Simulation summary

With DFT (r2SCAN), we obtain for Pd5Pt3 [R-3m] (remark: the magnetic order is undecided) a maximum local magnetic moment of 0.30 μB, a saturation magnetic polarisation Js of 0.20 T, an absolute value of the spin polarization at EF of 22 % and a ferromagnetic stabilization energy relative to the lowest competing magnetic order of 0.0 meV per magnetic atom.